| Formula | System | Theory | Remark | per-cell infrared absorption intensity for light polarized normal to the surface [km/mol] |
|---|---|---|---|---|
| α-cristobalite SiO2(101) surface with 4.9 single silanol groups per nm² | band of the bend of OH bonded to Hf and Si (one mode per cell) at the reacting site after the step O-HfBr3* + H2S → O-HfBr2(SH)* + HBr (earlier: HfBr4 binds at O-H and loses Br as HBr), cell area 1.6 nm² | rev-vdW-DF2 | not checked against measurements; the product may have lower forms | 120 |